{"formula": "AlGaIn6N6Sb2", "sg": "Cm", "xc": "r²SCAN", "theoretical density [g/cm^3]": 6.446, "mean distance to the closest neighbouring atom [angstrom]": 2.143, "lattice parameter a [angstrom]": 12.14, "lattice parameter b [angstrom]": 6.911, "c lattice constant [angstrom]": 8.864, "conventional unit-cell parameter β [deg]": 129.5}
{"formula": "CuAgCdGeSe2Te2", "sg": "P1", "xc": "r2SCAN0", "calculated lowest direct bandgap [eV]": 1.461}
{"formula": "HfZrTiS3Se3", "sg": "Cm", "xc": "rev-vdW-DF2", "remark": "doubtful: the gap is so narrow that the bands may be crossed or inverted", "calculated lowest direct bandgap [eV]": 0.220}
{"formula": "Hf7AlC2N2", "sg": "Pmm2", "case": "at 12 GPa", "xc": "r²SCAN", "N(E) within ~0.4 eV of E_F [states/eV per atom]": 0.432}
{"formula": "YTaN2O", "sg": "C2/m", "xc": "r²SCAN", "orientationally averaged effective hole mass (harmonic average) [m_0]": 0.377}
{"formula": "KRhGeS4", "sg": "Imma", "case": "on the lattice of AgRhGeS4", "xc": "HSE", "strong-absorption onset (α = 10 μm⁻¹) [eV]": 2.829, "spectral reflectance at 589 nm [%]": 26.62, "refractive index at 589 nm": 3.132, "optical extinction coefficient at a wavelength of 589 nm": 0.000, "refractive index at 193 nm": 2.295, "optical extinction coefficient at a wavelength of 193 nm": 1.475}
{"formula": "V3In", "sg": "P63/mmc", "xc": "DFT-LDA", "remark": "without LO-TO splitting", "maximum zone-center phonon frequency (no LO-TO splitting) [cm-1]": 286}
{"formula": "V2Mn2FeAl", "sg": "Cmcm", "xc": "PET-OMat-S (machine-learned potential)", "volume [Å3/atom]": 12.5}
{"formula": "Ag4Sn3Se8", "sg": "R-3m", "case": "-0.8% (11-20) biaxial strain", "xc": "GGA-PBEsol", "N(E) within ~0.4 eV of E_F [states/eV per atom]": 0.306, "strain energy per atom [meV atom⁻¹]": 0.929, "⟨σ_∥⟩ (tension positive) [GPa]": -0.703}
{"formula": "CdZr3O", "sg": "Cmcm", "xc": "r²SCAN", "B_0 [GPa]": 131}
{"formula": "CsBaP", "sg": "F-43m", "xc": "HSE", "remark": "doubtful: two programs disagree under PBEsol", "refractive index at 193 nm": 1.723, "optical extinction coefficient at a wavelength of 193 nm": 1.635}
{"formula": "NaLiV2S4", "sg": "P-3m1", "case": "on the lattice of NaLiTa2S4", "xc": "rVV10", "remark": "doubtful: the gap is so narrow that the bands may be inverted", "orientationally averaged effective hole mass (harmonic average) [m_0]": 1.135}